Compound & Symmetry & System & Theory & Remark & Result \\
\hline
5-layer stack of MoS2 in AbA BcB CbC BaB AcA stacking & - & stacking written from the bottom layer up, anion sites capitalized & HSE06 on r²SCAN+rVV10 geometries & not checked against measurements & electrostatic potential offset of layer 2 relative to layer 1 (averaged over each layer's atoms, layers labelled from the bottom) -43.7 mV; electrostatic potential offset of layer 3 relative to layer 2 (averaged over each layer's atoms, layers labelled from the bottom) -0.6 mV; electrostatic potential offset of layer 4 relative to layer 3 (averaged over each layer's atoms, layers labelled from the bottom) -51.0 mV; electrostatic potential offset of layer 5 relative to layer 4 (averaged over each layer's atoms, layers labelled from the bottom) -57.2 mV \\
gas-phase reaction RuCp(dmpd) + H2 → RuCpH + Hdmpd & - & dmpd: 2,4-dimethylpentadienyl & ωB97M-V//PBE0-D3(BJ) & not checked against measurements; unsure, as CCSD(T) disagrees & enthalpy change of the reaction at 298 K 267.9 kJ mol⁻¹; Gibbs free energy of reaction at 298 K and 1 bar 236 kJ mol⁻¹; Gibbs free energy of reaction at 500 K and 1 bar 216 kJ mol⁻¹; Gibbs free energy of reaction at 700 K and 1 bar 197 kJ mol⁻¹ \\
a-GaZnO (Ga:Zn = 5:1) & - & O atom (bonded to 2 Ga and 1 Zn; 3.32 Å from the defect) (the lower in coupling of 2 such) at an O vacancy holding one H (charge -1; as H on metal; the missing O was bonded to 3 Ga; nearest metals Ga at 1.3 Å, Ga at 2.0 Å, Ga at 2.4 Å, Ga at 3.0 Å and Ga at 3.5 Å) & HSE06 on r²SCAN geometries & such values missed their lab check; a learned potential made the glass; metals trap two of the electrons, and in HSE06 such forms are almost never as stable as charge +1 & nuclear quadrupole coupling constant C_Q of ¹⁷O 4.67 MHz \\
amorphous InGaZnO_x (In/Ga/Zn molar ratio 1/1/2) & - & O atom (neighbours Ga at 1.84 Å (which has 5 O), Zn at 1.98 Å (4 O), In at 2.11 Å (5 O), In at 2.35 Å (6 O)), non-defective cell, melt-quench realization 3 & LAK ΔSCF on r²SCAN geometries & not checked against measurements; a learned potential made the glass & ΔE$_{B}$(O 1s) with respect to the pristine-film O average -0.08 eV \\
bare Ru(0001) slab & - & reaction C4H10N* + H2O → BuNH2 + OH* at a full inhibitor layer of butylamine (bound by BuNH2 → C4H10N* + ½ H2; 2.5 per nm²), A = 1.57 nm², P = 10 Pa & transition-state theory on optB88-vdW//r²SCAN+rVV10 & r2SCAN+rVV10 missed its lab check on layers' densities and losses & Arrhenius activation energy for product desorption into the gas phase at 250 °C 1.21 eV; log10(k$_{des}$/s⁻¹) of the gaseous product at 250 °C 6.1 \\
oxygen vacancy with incorporated nitrogen near the interface between amorphous Al$_{2}$O$_{3}$ and the amorphous InGaZn$_{4}$O$_{7}$ beneath it & - & z = 0.1 Å into amorphous Al$_{2}$O$_{3}$, with z = 0 at interface 1 & HISS & one site in one model; a nearby site is lower; a lower state of another sort isn't counted; a lower structure may be missing; includes a wider rearrangement of the stack; not checked against measurements & E$_{reaction}$ (passivation, N$_{2}$ reservoir) at E$_{F}$ = E$_{midgap}$ of amorphous InGaZn$_{4}$O$_{7}$, negative for exothermic 2.08 eV; DFT reaction energy of NH$_{3}$ passivation with 3/2 H$_{2}$ by-product, E$_{F}$ at mid-gap in amorphous InGaZn$_{4}$O$_{7}$ (negative values exothermic) 3.30 eV \\
wurtzite GaN & P63mc & F on N's site next to a vacancy of Ga, charge +2, spin 3/2, about Cs symmetry, nucleus: Ga with 4 N at 1.93 to 1.95 Å, 1.94 Å from the atom with the most spin, mean of 2 alike & r²SCAN on HSE06 geometries & a state with opposed spins is lower; the ground state is unsure & C$_{Q}$(⁶⁹Ga) 12.0 MHz; atomic spin population (Voronoi partitioning) -0.006 electrons \\
amorphous InGaZnO4 of low density (5.53 g/cm³) & - & O atom (bonded to 1 In, 1 Ga and 2 Zn; to 1 Ga and 2 Zn without the defect; 3.56 Å from the defect) at an O vacancy (charge +2; the missing O was bonded to 1 In, 2 Ga and 1 Zn; nearest metals In at 2.4 Å, Ga at 2.5 Å, Zn at 2.5 Å, Ga at 2.7 Å and Ga at 3.3 Å) & LAK on r²SCAN geometries & such values missed their lab check; a learned potential made the glass & nuclear quadrupole coupling constant C_Q of ¹⁷O 4.40 MHz \\
amorphous MoO$_{3}$ with an OH density of 4.1 nm⁻², as a model of native Mo oxide & - & reaction [C4H9O3P]H* + HfCl4 → [C4H9O3P]HfCl3* + HCl at a full inhibitor layer of butylphosphonic acid (bound by BuPO3H2 + OH* → PC4H10O3* + H2O; 3.4 per nm²), 1.46 nm² surface unit cell & r²SCAN+rVV10 & not checked against measurements; a chelated product may be lower; one patch of a glass that a learned potential made & reaction energy from the separated reactants to the adsorbed products -1.18 eV; reaction energy from the separated reactants to the separated products -0.93 eV \\
splitting of CHCHC* into CHC* and CH* on the (111) face of rhodium with preadsorbed oxygen at 7.9 × 10¹⁴ cm⁻² & - & 1.01 nm² surface supercell & optB88-vdW//rev-vdW-DF2 & not checked against measurements; the layer rearranges into a higher form than its reference, and a lower one may exist; the search may have missed a lower arrangement of the layer & ΔE$_{rxn}$ (species adsorbed separately) 0.49 eV \\
a-Si$_{3}$N$_{4}$ slab terminated by NH$_{2}$ (4.3 nm⁻²) and NH (4.3 nm⁻²) & - & H2O adsorbed on a full inhibitor layer of trichloro(propyl)silane (bound by Si(nPr)Cl3 + H* → SiC3H7Cl2* + HCl; 2.6 per nm²), A = 1.16 nm², P = 10 Pa & transition-state theory on ωB97M-V//r²SCAN+rVV10 & r2SCAN+rVV10 missed its lab check on layers' densities and losses; one patch of a glass that a learned potential made; the slab has a lower form & log10 θ$_{eq}$ of the intact molecule at 250 °C, neglecting reactions -7.8 \\
elementary step Mo(OH)Cl$_{3}$* + H* → MoCl$_{3}$* + H$_{2}$O* on Mo(110) & - & - & harmonic transition-state theory on optB88-vdW//rev-vdW-DF2 & the same calculation in rev-vdW-DF2 missed its lab check on barriers; only an estimate, as no saddle converged; further bonds break past the saddle & common logarithm of the rate constant of the forward reaction in s⁻¹ per site, at 200 °C and unit coverages -6.6; common logarithm of the rate constant of the forward reaction in s⁻¹ per site, at 300 °C and unit coverages -2.8; common logarithm of the rate constant of the forward reaction in s⁻¹ per site, at 400 °C and unit coverages -0.1; log10 of the reverse reaction rate per site in s⁻¹ at unit coverages and 300 °C 13.1 \\
4H-SiC & P6$_{3}$mc & pair made of interstitial O and a B atom occupying a Si lattice site, 4H polytype, charge 0, spin 1/2, on the hexagonal site of Si, about C1 symmetry, nucleus: Si with 4 C at 1.87 to 1.89 Å, 4.52 Å from the atom with the most spin & PBEsol on HSE06 geometries & - & atomic spin population (Voronoi partitioning) 0.010 electrons \\
bilayer 3R-WSe$_{2}$ with stacking sequence AbA-BcB from bottom to top & - & compressive normal stress of 2 GPa across the layers, letters run bottom to top, capital letters denote anions & r²SCAN+rVV10 & not checked against measurements & VBM at Γ relative to the vacuum level above -5.124 eV; fraction of the VBM probability density in layer 1 from the bottom 46 %; fraction of the VBM probability density in layer 2 from the bottom 54 %; K-point conduction-band minimum (CBM) measured from the upper-surface vacuum level -3.752 eV; CBM weight on layer 1 from the bottom 100 %; CBM weight on layer 2 from the bottom 0.00 % \\
Si$_{3}$N$_{4}$ layer on the (001) surface of silicon & - & model's only N atom bonded to two Si in the amorphous Si3N4 in a stack & PBEsol on HSE06 geometries & atoms' shifts narrowly missed their lab check; one small model of the interface & initial-state N 1s chemical shift referenced to the mean peak position inside the amorphous Si$_{3}$N$_{4}$ layer -1.28 eV \\
CHC* → CH* + C* on Co/Si-terminated CoSi(100) & - & - & harmonic transition-state theory on RPBE//rev-vdW-DF2 & - & log10 of the forward rate constant in s⁻¹ at 200 °C -6.0; log10 of the forward rate constant in s⁻¹ at 300 °C -2.7; log10 of the forward rate constant in s⁻¹ at 400 °C -0.5 \\